First-principles data

| formula | space group | system | theory | result |
|---|---|---|---|---|
| B1 ScN | - | - | DFT (r2SCAN) | Voigt–Reuss–Hill shear modulus 169.1 GPa; Hill Young's modulus EH 401.7 GPa; C11 422.5 GPa; C12 110.7 GPa; C44 178.4 GPa |
| tetragonal Fe3Pt2Co3 | P-4m2, #115 | - | DFT (PBE) | net magnetic moment μ 1.8 μ_B/atom |
| trigonal SrBiSbO6 | P312, #149 | at 10 GPa | HSEsol | theoretical VBM–CBM gap 3.4 eV |
| rhombohedral MgHfO3 | R3c, #161 | - | DFT (PBE) | a-axis length 5.294 Å; c lattice constant 14.30 Å; density ρ 7.195 g/cc; average distance from each atom to its closest neighbor 2.044 Å |